{"formula": "K2CuGaF6", "sg": "C2/m", "xc": "PBEsol+D3(BJ)", "enthalpy of formation [eV atom⁻¹]": -2.36}
{"formula": "PbSi5", "sg": "C2/m, No. 12", "case": "ε_biax = +2.4% in the (001) plane", "xc": "LDA", "volume [Å^3/atom]": 23.4}